DFT results

| Formula | System | Method | Remark | Areal density of Al(film)–O(electrode) contacts [per nm²] | Shortest Al(film)–O(electrode) distance [Å] | Mean contact distance between the film's aluminum and the electrode's oxygen atoms [Å] | Areal density of N(film)–Ir(electrode) contacts [per nm²] | Shortest N(film)–Ir(electrode) distance [Å] | Mean contact distance between the film's nitrogen and the electrode's iridium atoms [Å] |
|---|---|---|---|---|---|---|---|---|---|
| w-AlN(0001) capacitor with IrO2-terminated SrIrO3(001) electrodes under short-circuit boundary conditions | 8 cation planes thick, cubic perovskite SrIrO3 strained to fit the film, single domain, at the interface that the polarization points away from | r2SCAN+rVV10 | not checked against measurements; an electrode reconstructed; an interface reacted | 13.3 | 1.78 | 1.81 | 16.0 | 1.81 | 2.01 |